triclinic Y3CuO6 (P-1, triclinic), vanadium-for-copper substitution, assuming phase equilibrium with the bulk decomposition products by r2SCAN with HSE06 band edges (remark: further charges may be stable) → E_form at the VBM (q = +2) -0.16 eV, E_form at the VBM (q = +1) 1.02 eV
AgMg2AlTe4 (I-42m), Mg vacancy by HSE06 (remark: further charges may be stable) → (−/2−) thermodynamic transition level above the valence band edge 0.89 eV, (−/2−) thermodynamic transition level below the conduction band edge 1.78 eV
orthorhombic Hf3O3N2 (Cmcm, orthorhombic), (010) face, outermost layer 2 O, subsurface 2 Hf, from the bulk band edges by HSE06 → VBM depth below vacuum 6.94 eV
6H-perovskite Ba3MgSb2O9, (10-10) face, outermost layer Ba2O2 (out of Ba2Sb2O2), subsurface 2 O, 2 Sb (out of Ba2Sb2O2) and 4 O by r2SCAN → computed surface electronic gap 3.19 eV
tetragonal Mg7NiO8 (P4/mmm, tetragonal), (201) face, outermost layer Mg2O2, subsurface Mg2O2 and MgNiO2 and, on the other side, outermost layer Mg2O2, subsurface MgNiO2 by r2SCAN+U → γ_avg 1.48 J/m2, energy of filled surface states above the top of the valence band 0.52 eV, bulk CBM minus lowest unoccupied surface-state energy 0.48 eV, average of the principal surface stresses (mean of both faces, tension positive) 2.2 N/m
monoclinic CoF3 (C2/c, monoclinic), (31-1) face, outermost layer 2 F, subsurface F, from the bulk band edges by r2SCAN+U → electron affinity (EA) 8.08 eV
monoclinic RhAs2 (P2_1/c, monoclinic), point defect Te_As, site multiplicity 4, Wyckoff letter e, coordinates 0.34 0.63 0.13 by r2SCAN with HSE06 band edges (remark: further charges may be stable) → (+/0) thermodynamic transition level above the valence band edge 0.71 eV, (+/0) thermodynamic transition level below the conduction band edge 0.01 eV
kesterite Cu2ZnGeS4 (I-4), F on S's site by HSE06 → (+/−) thermodynamic transition level above the valence band edge 1.04 eV, (+/−) thermodynamic transition level below the conduction band edge 0.87 eV
hexagonal Al4SiC4, point defect v_Al, 2b site (1/3, 2/3, 0.3) by r2SCAN with HSE06 band edges (remark: further charges may be stable) → (2−/3−) thermodynamic transition level above the valence band edge 1.12 eV, (2−/3−) thermodynamic transition level below the conduction band edge 0.82 eV
hexagonal CuSCN (P6_3mc, hexagonal), point defect H_i by r2SCAN with HSE06 band edges → (0/−) thermodynamic transition level above the valence band edge 1.17 eV, (0/−) thermodynamic transition level below the conduction band edge 2.03 eV
tetragonal CdP2 (I4_122, tetragonal), point defect Se_P by r2SCAN with HSE06 band edges → (+/0) thermodynamic transition level above the valence band edge 1.35 eV, (+/0) thermodynamic transition level below the conduction band edge 0.02 eV
Pb2HgO2I2 (C2/m) by r2SCAN+rVV10 → exfoliation energy 24.9 meV Å⁻², exfoliation energy 88 meV per atom, monolayer ionization potential 6.04 eV
monoclinic HfO2 (P21/c), Ti on Hf's site next to interstitial N by PBE0 (remark: Ti_Hf–N_i can rearrange into a lower defect; N_i can rearrange into a lower defect) → binding energy of the complex (Ti_Hf⁰ + N_i³⁺ ⇌ (Ti_Hf-N_i)³⁺, positive if bound) 1.10 eV, binding energy of the complex (Ti_Hf⁰ + N_i²⁺ ⇌ (Ti_Hf-N_i)²⁺, positive if bound) 0.54 eV, binding energy of the complex (Ti_Hf⁰ + N_i⁺ ⇌ (Ti_Hf-N_i)⁺, positive if bound) 0.64 eV, binding energy of the complex (Ti_Hf⁰ + N_i⁻ ⇌ (Ti_Hf-N_i)⁻, positive if bound) 0.39 eV
monoclinic YBi15O24 (Pm, monoclinic) by r2SCAN → shortest Bi–O bond length 2.06 Å, shortest Y–O bond length 2.12 Å
hexagonal RbMgF3 by r2SCAN with HSE06 band edges (remark: only lower bounds) → p-type Fermi-level pinning energy relative to the valence band maximum 0.14 eV, depth of the n-type pinning level below EC 0.71 eV
SrTiO3, Ge migration by the interstitial mechanism, tetragonal, charge +4 by HSE06 (remark: r2SCAN's value in the smaller cell, where this and the later corrections are taken, differs from the larger cell's by 0.22 eV; this method missed its lab check) → E_mig for diffusion in three dimensions 0.89 eV
tetragonal BaAgSeF (P4/nmm, tetragonal), (101) face, outermost layer Se, subsurface AgF by r2SCAN → E_surf 0.57 J/m2
cubic Ti2Co6B (Fm-3m, cubic) by r2SCAN → computed bandgap 0.00 eV
monoclinic CuNbO3 (C2/m, monoclinic), (110) face, outermost layer O, subsurface O and Cu by r2SCAN → energy of filled surface states above the top of the valence band 0.67 eV, tensile surface stress τ averaged over in-plane directions 0.7 N/m
triclinic AgPtF6 (P-1, triclinic), (112) face, outermost layer F, subsurface F and 4 F, from the bulk band edges by HSE06 → VBM depth below vacuum 8.95 eV
α-ZnP2O6 (C2/c, monoclinic), point defect Cl_O, 8f site at (0.15, 0.26, 0.19) by HSE06 → (+/−) thermodynamic transition level above the valence band edge 4.86 eV, (+/−) thermodynamic transition level below the conduction band edge 2.22 eV
cubic MgO (Fm-3m, cubic), point defect F_O by r2SCAN (remark: at or just beyond a band edge in HSE06) → (+/−) thermodynamic transition level above the valence band edge 6.15 eV
trigonal HfNb2C3 (P-3m1, trigonal), (10-12) face, outermost layer HfNb2C3, subsurface HfNb2C3 by r2SCAN → vacuum work function 3.50 eV
monoclinic Gd3Co2Ge4 (C2/m, monoclinic), (100) face, outermost layer a half layer of Gd, subsurface Ge by r2SCAN → tensile surface stress τ averaged over in-plane directions 1.2 N/m
trigonal MgZn2N2 (P-3m1, trigonal), neutral point defect v_N, nitrogen-rich environment by r2SCAN → defect formation enthalpy ΔHf 1.23 eV
LaSbS2Br2 (P21/c), Br vacancy, site 4e at 0.42 0.12 0.37, in the growth that favours it most by r2SCAN+rVV10 with HSE06 band edges (remark: further charges may be stable) → ΔHf (EF = E_VBM + Eg/2) 1.02 eV
alpha-Al2O3 (R-3c), Y on Al's site next to interstitial O by HSE06 → binding energy of the complex (EF at midgap, positive if bound) 0.64 eV, binding energy of the complex (neutral defects, positive if bound) 0.64 eV
phenacite-type Li2MoO4, (11-20) face, outermost layer O, subsurface 2 O, from the bulk band edges by HSE06 → VBM depth below vacuum 9.43 eV
ThPtGa (P-62m), dilute Ta solute by r2SCAN (remark: it replaces Th; with a chemical potential of -1.4 eV for the replaced atom) → solution enthalpy referenced to the pure solute element 1.22 eV
tetragonal Ba6Fe8S15 (I4/m, tetragonal), (110) face, outermost layer a half layer of Ba2S, subsurface S by r2SCAN → tensile surface stress τ averaged over in-plane directions 0.1 N/m
Ag2SiO3 (P212121), As on Si's site by HSE06 → (+/0) thermodynamic transition level above the valence band edge 1.93 eV, (+/0) thermodynamic transition level below the conduction band edge 0.09 eV
orthorhombic Nd3ReO7 (Cmcm, orthorhombic), (110) face, outermost layer 2 O, subsurface O, from the bulk band edges by r2SCAN (remark: 4f levels left out) → electron affinity (EA) 3.71 eV